Task: estimate the SevenNet-l3i5 (machine-learned potential) result for a (110)-oriented surface of LaYRuCu [F-43m] (12.2 Å thick film).
Answer: specific surface energy 0.62 J/m^2

Task: estimate the HSE12s result for a (10-10)-oriented surface of La3Pd2NiSn3 [P-62m] (19.7 Å thick film) (remark: doubtful: it includes the strain energy of another functional's geometry).
Answer: specific surface energy 1.09 J/m^2

Task: estimate the SevenNet-l3i5 (machine-learned potential) result for the (001) surface of CeRuSn [C2/m] (19.2 Å film).
Answer: specific surface energy 0.93 J/m^2

Q: What does DFT (PBEsol) give for a (100)-oriented surface of LaPtAlSi2 [I4mm] (13.0 Å thick film)?
A: The specific surface energy is 1.16 J/m^2.

Task: estimate the DFT (PBEsol) result for a (111)-oriented surface of L12 ZrAl3 [Pm-3m] (9.4 Å thick film).
Answer: specific surface energy 1.22 J/m^2

Q: What does PET-OMAD-S (machine-learned potential) give for a (11-20)-oriented surface of CsRbAuCl [R3m] (9.6 Å thick film)?
A: The specific surface energy is 0.17 J/m^2.

Q: What does r²SCAN+D3(BJ) give for a (100)-oriented surface of Y4SiAs2Se [I-4m2] (11.5 Å thick film) (remark: doubtful: it includes the strain energy of another functional's geometry)?
A: The specific surface energy is 0.91 J/m^2.

Task: estimate the optPBE-vdW result for a (11-20)-oriented surface of TiRhZn [P-3m1] (8.7 Å thick film) (remark: doubtful: it includes the strain energy of another functional's geometry).
Answer: specific surface energy 1.64 J/m^2

Task: estimate the HISS+SOC result for a (100)-oriented surface of SrMgPd2Ga [I-4m2] (8.4 Å thick film) (remark: doubtful: it includes the strain energy of another functional's geometry).
Answer: specific surface energy 0.91 J/m^2

Q: What does HSE06 hybrid DFT give for the (100) surface of Zr6B2CS3 [C2/m] (22.5 Å film) (remark: doubtful: it includes the strain energy of another functional's geometry)?
A: The specific surface energy is 1.29 J/m^2.

Task: estimate the r²SCAN+D4+SOC result for a (010)-oriented surface of ordered In0.8Al0.2P0.4As0.6 [Cm] (8.4 Å thick film) (remark: doubtful: it includes the strain energy of another functional's geometry).
Answer: specific surface energy 0.76 J/m^2

Q: What does HSE06 hybrid DFT give for a (11-20)-oriented surface of Ba2PI [R-3m] (11.7 Å thick film)?
A: The specific surface energy is 0.54 J/m^2.

Task: estimate the HSE06 hybrid DFT result for the (110) surface of TiAuZn2 [F-43m] (11.0 Å film) (remark: doubtful: it includes the strain energy of another functional's geometry).
Answer: specific surface energy 1.26 J/m^2

Task: estimate the PET-OMat-S (machine-learned potential) result for the (110) surface of MgAgCuIn [F-43m] (6.9 Å film) (remark: doubtful: the cells may differ in a second way, such as a distortion that only some of them made, so their differences needn't come from the stated change).
Answer: specific surface energy 0.69 J/m^2

Task: estimate the HSE06 hybrid DFT result for a (11-20)-oriented surface of BaCeN2 [P63/mmc] (3.6 Å thick film).
Answer: specific surface energy 0.48 J/m^2

Q: What does r2SCAN meta-GGA give for the (100) surface of Ni3Sb [I4/mmm] (5.5 Å film)?
A: The specific surface energy is 1.81 J/m^2.

Task: estimate the WC result for a (10-10)-oriented surface of Sc3As2S [P-3m1] (16.3 Å thick film) (remark: doubtful: it includes the strain energy of another functional's geometry).
Answer: specific surface energy 1.91 J/m^2

Task: estimate the HSE06 hybrid DFT result for a (10-10)-oriented surface of AlSiO3 [P-31m] (4.1 Å thick film).
Answer: specific surface energy 1.48 J/m^2

Q: What does DFT-LDA give for a (010)-oriented surface of KCN [Cc] (6.5 Å thick film) (remark: doubtful: it includes the strain energy of another functional's geometry)?
A: The specific surface energy is 0.29 J/m^2.

Q: What does MACE-MPA-0 (machine-learned potential) give for a (010)-oriented surface of Fe3B [Pnma] (13.0 Å thick film)?
A: The specific surface energy is 3.09 J/m^2.

Task: estimate the DFT (PBEsol) result for a (100)-oriented surface of Pt5Zn2Al [Pbam] (5.4 Å thick film).
Answer: specific surface energy 2.06 J/m^2

Task: estimate the r2SCAN meta-GGA result for a (10-10)-oriented surface of PbSe [P63/mmc] (10.9 Å thick film).
Answer: specific surface energy 0.33 J/m^2

Task: estimate the DFT (PBEsol) result for a (110)-oriented surface of Pd4P [I41/a] (7.2 Å thick film).
Answer: specific surface energy 1.54 J/m^2

Q: What does PET-MAD-S 1.6 (machine-learned potential) give for the (010) surface of AgF2 [Pbcn] (15.9 Å film)?
A: The specific surface energy is 0.93 J/m^2.